Calculated properties

We ran PBEsol ΔSCF on r²SCAN+rVV10 geometries on a surface Ge atom (bonded to 2 Ge, and to 2 O of the adsorbate; 0.6 Å below the adsorbate-free surface's top heavy atom; one of 2 alike) beside reacted O3 (split into O (on Ge) and O2 (on Ge)) on pristine p(2×2)-reconstructed Ge(100) with buckled dimers (surface concentration Γ = 0.78 nm⁻²) (remark: a 3p hole stands in for the 3d one; other products may be lower) and found that its binding energy Eb of the germanium 3d5/2 level with respect to the vacuum level of the surface without adsorbates (calibrated to one measured line) is 34.55 eV and its Ge 3d5/2 binding energy shift relative to the substrate peak is 0.72 eV.